Computed values

When the (110) surface of Bi2MgO6 in P42/mnm (ending in 3 O over Bi4Mg2O6, from the bulk band edges) is calculated with DFT-HSE06, the ionization potential (IP) is 8.91 eV.
When La migration by the interstitial mechanism in Si2N2O in Cmc21 (orthorhombic, charge +3) is calculated with DFT-r2SCAN, the [0 0 1] migration barrier is 1.66 eV.
When the Cu<sub>Zn</sub> defect in Rb<sub>2</sub>ZnH<sub>4</sub> in Pnma is calculated with r²SCAN with HSE06 band edges, the zero-phonon line (ZPL) for electron capture at q = +1 is 2.68 eV, the relaxation energy E<sub>rel</sub> (electron capture, initial charge +1) is 1.49 eV, the luminescence peak if a centre of charge +1 captures an electron radiatively is 1.19 eV and the emission linewidth at 300 K for electron capture by the +1 charge state is 0.96 eV.
When an erbium-for-silver substitution in silver indium sulfide in R-3m (defect formation energy minimized over growth conditions) is calculated with r²SCAN with HSE06 band edges (remark: further charges may be stable), the formation energy in the +2 charge state with the Fermi level at the valence band maximum is -1.04 eV, the formation energy in the +1 charge state with the Fermi level at the valence band maximum is -0.17 eV and the formation energy in the 0 charge state with the Fermi level at the valence band maximum is 0.73 eV.
We ran DFT-HSE06 on the (103) surface plane of SrSn<sub>4</sub>Te<sub>5</sub> in Immm (outermost layer half a plane of SrTe, subsurface SnTe, from the bulk band edges) and found that its ionization potential (IP) is 4.08 eV.
We ran r²SCAN with HSE06 band edges on the Tm<sub>Li</sub> defect in Li<sub>3</sub>AlN<sub>2</sub> in Ia-3 (under the most favorable growth conditions for the defect) (remark: further charges may be stable) and found that its formation energy in the +2 charge state with the Fermi level at the valence band maximum is -1.42 eV.
We ran DFT-r2SCAN on the (11-20) surface of NaNd3GeS7 in P63 (ending in Nd over S, from the bulk band edges) (remark: 4f levels left out) and found that its CBM depth below vacuum is 2.40 eV.
When Li on Ca's site in Ca5Si2N6 in C2/m (site 4h at 0 0.24 0.5) is calculated with r²SCAN with HSE06 band edges (remark: further charges may be stable), the zero-phonon line (ZPL) for electron capture at q = 0 is 3.17 eV, the relaxation energy E<sub>rel</sub> (electron capture, initial charge 0) is 0.68 eV, the average phonon energy for electron capture in charge state 0 is 64 meV, the S (Huang–Rhys, lower bound) for e⁻ capture at q = 0 is 10.5, the classical NMP barrier (e⁻ capture, initial charge state 0) is 2.28 eV and the luminescence peak if a centre of charge 0 captures an electron radiatively is 2.49 eV.